First-principles data

Within vdW-DF3-opt1, Ga$_2$Al$_2$NP$_3$ (space group P3m1) (remark: doubtful: it includes the strain energy of another functional's geometry) is found to have a formation energy of -0.49 eV per atom.
Ti$_6$CO$_2$ (space group P$\bar{3}$1m) was studied in DFT-HSE06, where its volume equals 12.2 Å³ per atom.
Dy$_2$Pt$_5$Si$_2$ (space group P4/mmm) was studied in DFT-PBEsol, where its net magnetic moment equals 1.07 μB per atom.
Zr$_2$NiGeSi (space group C2/m) (biaxially strained by -2.4% in the (001) plane) was studied in DFT-r2SCAN, where its longest distance from Ni to its first shell of neighbours equals 2.439 Å and its strain normal to the (001) plane equals 1.925 %.
TaCoSe5 (space group Cmcm) (+2.25% uniaxial strain along [100], other dimensions held) was studied in rVV10, where its density of states within about 0.4 eV of the Fermi level equals 0.778 states/eV per atom, its energy relative to the unstrained cell equals 4.159 meV/atom and its uniaxial stress, positive in tension equals 2.578 GPa.
Within DFT-PBEsol, BaCoF6 (space group R-3m) (remark: doubtful; without LO-TO splitting) is found to have a highest zone-center phonon frequency of 606 cm⁻¹.
Within PET-OMat-S (machine-learned potential), Ta2GaSi (space group P63/mmc) is found to have an elastic constant C44 of 136.4 GPa, a Poisson's ratio (Hill average) of 0.251, a longitudinal speed of sound in a polycrystal of 5.005 km/s, a transverse speed of sound in a polycrystal of 2.887 km/s and an elastic Debye temperature of 366.1 K.
Within DFT-PBEsol, distrontium stannate (space group Fddd) is found to have a formation energy of -2.38 eV per atom.
Within DFT-PBEsol, NbTa$_3$Co$_7$Cu (space group P3m1) (+1.5% shear, axes [1$\bar{1}$00] and [0001]) is found to have a mean distance to the nearest neighbour of 2.462 Å, a shortest distance from Nb to its first shell of neighbours of 2.736 Å and a longest distance from Nb to its first shell of neighbours of 2.926 Å.
Cs$_2$BiSbO$_4$ (space group C2) was studied in DFT-PBEsol, where its static dielectric constant equals 11.3.
Within DFT-r2SCAN, VAg2 (space group Immm) (remark: not the ground state; doubtful) is found to have a formation energy of 0.45 eV per atom.
Cd4Mg3ZnS2Te6 (space group Cm) (+3% shear strain between [010] and [100]) was studied in DFT-HSE06, where its theoretical smallest direct gap equals 1.767 eV.